Simulation summary

Formula & Space group & Case & Method & Remark & Result \\
\hline
sodium hexachloromolybdate(III) & P-31c, trigonal & - & r²SCAN+U+rVV10 & - & bulk modulus K 24 GPa \\
SnCd$_{3}$Li$_{3}$ & R-3m, rhombohedral & (0001)-oriented surface, slab: large & RPBE & relaxed again to a volume 8% larger than its try's & energy of oxygen adsorption with the revised Perdew–Burke–Ernzerhof (RPBE) functional -0.34 eV; OH adsorption energy (RPBE) -1.34 eV; difference in adsorption energy (O minus OH) calculated with the RPBE functional 1.00 eV \\
Ti3Co4Cu & R-3m & (11-20) surface & r2SCAN & - & *OH adsorption energy ΔE from r2SCAN -1.97 eV; E$_{ad}$ of Cl using r²SCAN -2.35 eV; E$_{ads}$(Cl) − E$_{ads}$(OH) (r²SCAN) -0.377 eV \\
Cd$_{2}$TeBr$_{3}$ & P2$_{1}$/c, monoclinic & - & r²SCAN+D4 & - & ΔE$_{f}$ -0.83 eV/atom \\
ZnNa$_{2}$GeO$_{4}$ & Pc, monoclinic & - & HSE06 & - & calculated minimum direct energy gap 4.61 eV \\
CuYTe$_{2}$ & P3m1, trigonal & (11-20)-oriented surface & r²SCAN+rVV10 & - & surface formation energy 0.68 J/m2 \\
Rb$_{7}$Na$_{4}$Ce$_{4}$CuF$_{24}$ & P1 & - & r²SCAN+U & - & bulk modulus K 34 GPa \\
In$_{2}$SrP$_{2}$ & P6$_{3}$/mmc, hexagonal & - & DD-r²SCANH with spin-orbit coupling & - & calculated energy band gap 1.22 eV \\
CuNbSi$_{2}$ & P4/nmm, tetragonal & - & r2SCAN & - & net magnetic moment μ 0.00 Bohr magnetons per atom \\
HgCu$_{7}$Sr$_{8}$F$_{32}$ & Immm, orthorhombic & - & r²SCAN+U & - & ΔE$_{f}$ -3.06 eV/atom \\
Ga$_{5}$CuO$_{8}$ & F-43m, cubic & zinc interstitial & r2SCAN & with one Cu atom pushed out of its site & voltage for inserting one zinc atom -0.76 V; effective volume of one added zinc atom 19.6 Å³ \\
D019 Fe3Sn & P63/mmc & (0001) surface, sites: 1 & RPA, on RPBE's structures & - & RPA adsorption energy of H -0.66 eV \\